With r2SCAN, we obtain for HgCd2SSe2 (space group P3m1) (in the HgZn2SSe2 lattice) a mean distance to the closest neighbouring atom of 2.468 Å and an average distance from the Cd site to its 4 nearest neighbors of 2.470 Å. With HSE06, we obtain for Mg5ZnS2Te4 (space group P3m1) (+2.4% biaxial strain in (0001), no Poisson relaxation) a mean distance to the closest neighbouring atom of 2.624 Å, a shortest bond length from S to its first coordination sphere of 2.361 Å and a first-shell S bond distance (max.) of 2.639 Å. Calculations on B20 nickel monosilicide (+2.4% uniaxial deformation along [001], cell otherwise fixed) with r2SCAN yield a mean distance to the closest neighbouring atom of 2.351 Å, a shortest bond length from Ni to its first coordination sphere of 2.351 Å and a first-shell Ni bond distance (max.) of 2.459 Å. With HSE06, we obtain for Cd2ZnSeTe2 (space group I-4m2) (+1.2% [001]/[100] shear strain) a mean distance to the closest neighbouring atom of 2.674 Å, a shortest bond length from Te to its first coordination sphere of 2.668 Å and a first-shell Te bond distance (max.) of 2.820 Å. Calculations on LaZn3Si (space group I4mm) (in the LaZn3Al lattice) with r2SCAN yield a mean distance to the closest neighbouring atom of 2.665 Å and an average distance from the Si site to its 5 nearest neighbors of 2.566 Å. With r2SCAN, we obtain for Rh4CuAl5 (space group P-6m2) (in the Ag4CuAl5 lattice) a mean distance to the closest neighbouring atom of 2.684 Å and an average distance from the Rh site to its 12 nearest neighbors of 2.784 Å. With r2SCAN, we obtain for V2GaC (space group R3m) (in the Ta2GaC lattice) a mean distance to the closest neighbouring atom of 2.293 Å and an average distance from the V site to its 3 nearest neighbors of 2.084 Å. With PBEsol, we obtain for InAl2P2As (space group I-4m2) (in the InAl2P2Sb lattice) a mean distance to the closest neighbouring atom of 2.492 Å and an average distance from the As site to its 4 nearest neighbors of 2.526 Å. Calculations on CuAuCdGeTe4 (space group I-4) (in the CuAuCdSiTe4 lattice) with r2SCAN yield a mean distance to the closest neighbouring atom of 2.608 Å and an average distance from the Ge site to its 4 nearest neighbors of 2.626 Å. With r2SCAN, we obtain for SnSi3 (space group R-3m) (on the lattice of GeSi3) a mean distance to the closest neighbouring atom of 2.320 Å and an average distance from the Sn site to its 4 nearest neighbors of 2.450 Å. Calculations on Cd3Zn3S2Te4 (space group P3m1) (+3.38% [1-100]/[0001] shear strain) with HSE06 yield a mean distance to the closest neighbouring atom of 2.588 Å, a shortest bond length from Cd to its first coordination sphere of 2.533 Å and a first-shell Cd bond distance (max.) of 2.840 Å. With r2SCAN, we obtain for FrCdCl3 (space group Pm-3m) (+2.25% [110]/[001] shear strain) a mean distance to the closest neighbouring atom of 2.855 Å, a shortest bond length from Cd to its first coordination sphere of 2.642 Å and a first-shell Cd bond distance (max.) of 2.643 Å.